First-principles data

According to transition-state theory on r²SCAN+rVV10, the reaction SnCl4(g) + H* → SnCl3* + HCl(g) (exchange with a surface group; the two bonds swap partners) at a surface Ge atom next to Si on H-terminated Si(001)-(2×1) (2.36 nm² supercell) (remark: not checked against measurements; a lower path may exist) has a log₁₀ of the first-order rate constant for reaction from the adsorbed state, in s⁻¹, at 800 °C of 7.5 and a log₁₀ of the first-order rate constant for reaction from the adsorbed state, in s⁻¹, at 1000 °C of 8.4. At the transition-state theory on ωB97M-V//r²SCAN+rVV10 with a CCSD(T) cluster correction level, the reaction OH* + EtSH → SEt* + H2O (surface group's replacement) on amorphous SiO2 surface with an OH density of 4.1 nm⁻² (1.45 nm² supercell) (remark: not checked against measurements; one patch of a glass that a learned potential made) shows a log₁₀ of the first-order rate constant for reaction from the adsorbed state, in s⁻¹, at 300 °C of -6.4 and a log₁₀ of the first-order rate constant for reaction from the adsorbed state, in s⁻¹, at 400 °C of -3.7.